DFT results

ReCl6 (R-3), at 4 GPa
functional: r2SCAN+rVV10
net magnetic moment: 0.14 μB per atom

hexagonal FePO4 (P6422, No. 181)
functional: revTPSS
remark: not the ground state
net magnetic moment: 0.83 μB per atom

orthorhombic Al2Pt6Gd2P (Amm2, No. 38)
functional: PBE+U
net magnetic moment: 0.00 μB per atom

orthorhombic Co5La (Cccm, No. 66), uniaxially strained by -3.6% along [010]
functional: DFT (LDA)
remark: doubtful
net magnetic moment: 0.94 μB per atom
measured: unstrained Co5La (phase not stated): saturation moment per atom 1.18 μB (4.2 K)

cubic NiSrK2N6O12 (Fm-3, No. 202), at 3 GPa
functional: DFT-r2SCAN
net magnetic moment: 0.09 μB per atom

CaRuO3 (I4/mcm), on the lattice of SrRuO3
functional: AM05
net magnetic moment: 0.24 μB per atom

infinite-layer CoCaO2 (P4/mmm, No. 123), uniaxially strained by -0.8% along [100]
functional: BLYP+U
net magnetic moment: 0.65 μB per atom

Ru3HgC (Pm-3m), -3% uniaxial strain along [110]
functional: DFT-PBEsol
remark: doubtful
net magnetic moment: 0.00 μB per atom

orthorhombic MnMgSeTe (Pmm2, No. 25)
functional: DFT (LDA)
net magnetic moment: 0.00 μB per atom

cubic MnFCl (F-43m, No. 216)
functional: DFT-r2SCAN
remark: not the ground state
net magnetic moment: 1.67 μB per atom

trigonal Mn2AsBr (P3m1, No. 156)
functional: rVV10
net magnetic moment: 0.00 μB per atom

tetragonal Pb2Co2Y (I4/mmm, No. 139)
functional: DFT-PBEsol
net magnetic moment: 0.26 μB per atom